Computed values

compound	space group	method	result
Y2NiCoO6	R-3, No. 148	r2SCAN+U	elastic constant C15 -30.5 GPa
TlCuScCl6	C2	r2SCAN+rVV10	effective hole mass 16° away from the [10−1] direction 2.7 m_0; effective hole mass 16° away from the [101] direction 4.7 m_0; m_h* (∥ b) 7.0 m_0
Mn2FePt9	P4/mmm, No. 123	DFT-r2SCAN	enthalpy of formation -0.45 eV per atom
BaMgIn3	I4mm, No. 107	DFT-r2SCAN	magnitude of the Mg quadrupole coupling constant 3.88 MHz; highest pure quadrupole resonance frequency of magnesium 1.16 MHz
Ni2FeGeO6	P1, No. 1	r2SCAN+U	4p orbital population per Ge atom (occupied states) 0.9; band center ε_4p − E_VBM of occupied Ge states -5.29 eV; 2p orbital population per O atom (occupied states) 5.1; band center ε_2p − E_VBM of occupied O states -3.42 eV
Nb3VMo	C2/m, No. 12	DFT-r2SCAN	ω_p 3.60 eV; root-mean-square Fermi velocity 3.02 ×10⁵ m/s; bulk resistivity × electron mean free path 12.8 ×10⁻¹⁶ Ω m²; smallest principal plasma frequency 3.50 eV; max. plasma freq. 3.74 eV; resistivity scaling figure of merit ρλ for the best axis 11.3 ×10⁻¹⁶ Ω m²
PtCrGeO6	P42nm, No. 102	DFT-r2SCAN	5d orbital population per Pt atom (occupied states) 7.5; band center ε_5d − E_VBM of occupied Pt states -4.40 eV; 3d orbital population per Cr atom (occupied states) 4.0; band center ε_3d − E_VBM of occupied Cr states -3.24 eV; 4s orbital population per Ge atom (occupied states) 0.6; band center ε_4s − E_VBM of occupied Ge states -8.87 eV
Tm2CrS4	Pca21, No. 29	DFT-r2SCAN	5d orbital population per Tm atom (occupied states) 1.8; 3d orbital population per Cr atom (occupied states) 4.7; band center ε_3d − E_VBM of occupied Cr states -2.13 eV; 3p orbital population per S atom (occupied states) 4.8; band center ε_3p − E_VBM of occupied S states -3.93 eV
Y3MnCo8	R3m	DFT-r2SCAN	theoretical density 7.44 g/cm^3
HfCo4Sn	F-43m, No. 216	DFT-r2SCAN	average Hf Bader charge 1.55 e; average Co Bader charge -0.38 e; average Sn Bader charge -0.04 e
La2MgIrO6	R-3, No. 148	DFT-r2SCAN	EFG tensor eigenvalue V_zz for La 9.85 ×10²¹ V/m²; La quadrupolar asymmetry parameter η_Q 0.30; magnitude of the La quadrupole coupling constant 49.1 MHz; highest pure quadrupole resonance frequency of lanthanum 10.4 MHz; EFG tensor eigenvalue V_zz for Mg 0.43 ×10²¹ V/m²; Mg quadrupolar asymmetry parameter η_Q 0.26
SrCuTe2Se4	I-42m, No. 121	r2SCAN+rVV10	ω_p 3.63 eV; root-mean-square Fermi velocity 5.47 ×10⁵ m/s; bulk resistivity × electron mean free path 22.0 ×10⁻¹⁶ Ω m²; smallest principal plasma frequency 2.26 eV; max. plasma freq. 4.15 eV; resistivity scaling figure of merit ρλ for the best axis 17.2 ×10⁻¹⁶ Ω m²
LaRh3GaB	Cmcm, No. 63	DFT-r2SCAN	g(E_F) 0.16 per eV per atom
K2Pt3US6	Fmmm, No. 69	DFT-r2SCAN	magnetic moment per atom 0.17 Bohr magnetons per atom
La2IrCu2	C2/m	DFT-r2SCAN	ε_2 at 3 eV excluding the intraband (Drude) term 15; ε_2 at 5 eV excluding the intraband (Drude) term 6.1
Ba3Zn2Sn2	C2/m, No. 12	DFT-r2SCAN	elastic constant C11 42.6 GPa; elastic constant C12 19.7 GPa; elastic constant C13 23.9 GPa; elastic constant C22 41.9 GPa; elastic constant C23 21.6 GPa; elastic constant C33 48.4 GPa